First-principles data

| Compound | Symmetry | Case | Functional | Remark | Result |
|---|---|---|---|---|---|
| HfO2 | Pca21 | La on Hf's site next to Ta on Hf's site, charge -3, spin 1/2, about C1 symmetry, nucleus: La with 8 O at 2.23 to 2.57 Å, part of the defect, 3.59 Å from the atom with the most spin | HSE | the electron may be partly the host's own | atomic spin population (Voronoi partitioning) 0.001 electrons; atomic d spin population ρ$_d$ (PAW sphere) 0.001 electrons |
| 4H-silicon carbide | - | pair made of a silicon antisite on the carbon site and a magnesium substitutional on silicon, 4H polytype, charge +1, spin 1/2, on the hexagonal site of Si and the quasi-cubic site of C, about Cs symmetry, nucleus: Si with 3 C at 1.87 to 1.90 Å and 1 Si at 2.30 Å, 2.3 Å from the atom with the most spin | r²SCAN on HSE06 geometries | this charge is never the stable one | atomic spin population (Voronoi partitioning) 0.006 electrons |